First-principles data

Formula  Space group  System  Functional  Remark  Result
SrCaZrVO6  F-43m  -  vdW-DF-C09  -  net magnetization 0.10 μ_B/atom
Cd<sub>2</sub>OSe  I-42d  -  revM06  -  calculated lowest direct bandgap 2.263 eV
IrZrSi  P-62m  -  vdW-DF-C09  doubtful: it includes the strain energy of another functional's geometry  formation energy per atom -1.13 eV atom⁻¹
Co<sub>3</sub>Ge<sub>2</sub>S<sub>2</sub>  R-3m  [0001]–[1-100] shear strain: +4.5%  LDA  -  mean density of states in a window of roughly ±0.2 eV centred on E<sub>F</sub> 0.621 states/eV per atom; spin polarisation near the Fermi level 13.18 %; largest atomic spin magnetic moment 0.151 μ_B; strain energy 6.543 meV atom⁻¹; shear stress 3.638 GPa
Al<sub>2</sub>PAs  R3m  -2.4% (10-10) biaxial strain  HSE06  -  calculated lowest direct bandgap 2.807 eV; strain energy 13.65 meV atom⁻¹; mean biaxial stress (tension positive) -4.260 GPa
Pb<sub>5</sub>STe<sub>4</sub>  R-3m  -  MS2  -  formation energy per atom -0.39 eV atom⁻¹
CuNi<sub>5</sub>Sb<sub>2</sub>  R3m  R3m site ordering, fraction of unlike pairs = 75%  PBEsol  -  mean atomic volume 12.9 Å³ per atom
AlCu<sub>3</sub>Ru  I4mm  -  WC  doubtful: it includes the strain energy of another functional's geometry  formation energy per atom 0.04 eV atom⁻¹
Cr<sub>2</sub>AgScO<sub>8</sub>  I-4m2  -  HSE06  -  m<sub>e</sub>* 1.25 m_e
AlPtV  P6<sub>3</sub>/mmc  moments aligned ferromagnetically  PBEsol+SOC  -  mean density of states in a window of roughly ±0.4 eV centred on E<sub>F</sub> 1.072 states/eV per atom; maximum magnitude of the site-projected orbital moment 0.009 μ_B
KSbSe2  P4/mbm  -  SevenNet-0 (machine-learned potential)  -  formation energy per atom -0.58 eV atom⁻¹
Fr<sub>3</sub>HBr<sub>2</sub>  P-3m1  -  HLE17  -  calculated lowest direct bandgap 4.165 eV